DFT results

At the DFT (r2SCAN) level, LaRhSi (space group P21/c) shows an unscreened intraband plasma energy of 1.99 eV, a minimum principal-axis bare plasma energy ħω_p,min of 1.84 eV, a lowest plasmon excitation energy of 13.95 eV, a solar absorptivity of the opaque material of 48 %, a VLT (10 nm film) of 22 % and a bandwidth of hyperbolic dispersion of 0.00 eV.
According to r2SCAN+rVV10, La3YSb2 (space group Immm) has an unscreened intraband plasma energy of 2.67 eV, a minimum principal-axis bare plasma energy ħω_p,min of 1.92 eV, a lowest plasmon excitation energy of 11.86 eV, a solar absorptivity of the opaque material of 53 %, a VLT (10 nm film) of 38 % and a bandwidth of hyperbolic dispersion of 0.00 eV.
At the DFT (r2SCAN) level, LaYPdCu (space group F-43m) shows an unscreened intraband plasma energy of 4.71 eV, a lowest plasmon excitation energy of 11.38 eV, a solar absorptivity of the opaque material of 42 %, a VLT (10 nm film) of 37 % and an average interband contribution to Im(ε) in the 800–2500 nm range of 23.
At the DFT (r2SCAN) level, CaYCu10 (space group Pmmm) shows an unscreened intraband plasma energy of 5.60 eV, a minimum principal-axis bare plasma energy ħω_p,min of 4.20 eV, a lowest plasmon excitation energy of 7.78 eV, a localized surface plasmon resonance quality factor −ε_1/ε_2 at 633 nm of 1.0, a solar absorptivity of the opaque material of 27 % and a VLT (10 nm film) of 40 %.
At the DFT (r2SCAN) level, MoGeSi (space group P4/nmm) shows an unscreened intraband plasma energy of 2.53 eV, a minimum principal-axis bare plasma energy ħω_p,min of 2.33 eV, a lowest plasmon excitation energy of 20.86 eV, a solar absorptivity of the opaque material of 55 %, a VLT (10 nm film) of 22 % and a bandwidth of hyperbolic dispersion of 0.00 eV.
At the r2SCAN+rVV10 level, La5Se6 (space group C2/m) shows an unscreened intraband plasma energy of 3.54 eV, a minimum principal-axis bare plasma energy ħω_p,min of 3.18 eV, a lowest plasmon excitation energy of 1.56 eV, a spectral width of the transmission window above the plasmon of 0.13 eV, a solar absorptivity of the opaque material of 64 % and a VLT (10 nm film) of 75 %.
According to DFT (r2SCAN), Mg8Sn (space group I4/mmm) has an unscreened intraband plasma energy of 6.69 eV, a minimum principal-axis bare plasma energy ħω_p,min of 6.49 eV, a lowest plasmon excitation energy of 11.57 eV, a localized surface plasmon resonance quality factor −ε_1/ε_2 at 633 nm of 1.9, a solar absorptivity of the opaque material of 15 % and a VLT (10 nm film) of 19 %.
At the DFT (r2SCAN) level, SmCuPb (space group P63/mmc) shows an unscreened intraband plasma energy of 2.85 eV, a minimum principal-axis bare plasma energy ħω_p,min of 2.01 eV, a lowest plasmon excitation energy of 13.33 eV, a localized surface plasmon resonance quality factor −ε_1/ε_2 at 633 nm of 0.15, a solar absorptivity of the opaque material of 47 % and a VLT (10 nm film) of 34 %.